Q: What does r2SCAN+D3(BJ) give for the point defect Ge_As in In3AlAsSb3 in Amm2 (site fraction 1/4)?
A: The substitution energy is 1.23 eV.